{"compound": "magnesium tin bromide MgSnBr6", "space_group": "No. 148", "system": "(0001) biaxial strain, ε_∥ = +3%, ε_⊥ = 0", "method": "SevenNet-0 (machine-learned potential)", "strain energy [meV/atom]": 5.273, "mean biaxial stress (tension positive) [GPa]": 0.689}
{"compound": "Se1 Sr3 Te2", "space_group": "No. 164", "method": "r²SCAN", "C13 [GPa]": 25.72, "C33 [GPa]": 62.01, "C44 [GPa]": 31.51, "Voigt-Reuss-Hill Poisson ratio ν_VRH": 0.234, "polycrystalline P-wave velocity [km s⁻¹]": 3.884, "aggregate shear-wave velocity V_S [km s⁻¹]": 2.289}
{"compound": "ZnRh2Ga intermetallic", "space_group": "No. 225", "method": "r²SCAN", "density ρ [g/cc]": 10.61, "mean distance to the closest neighbouring atom [Å]": 2.587, "unit-cell edge length a [Å]": 5.975, "average distance from the Rh site to its 8 nearest neighbors [Å]": 2.587}
{"compound": "Sc2ZnIn intermetallic", "space_group": "No. 123", "system": "shear strain of +6.75% between the [100] and [001] directions", "method": "HSE", "calculated energy gap [eV]": 0.00}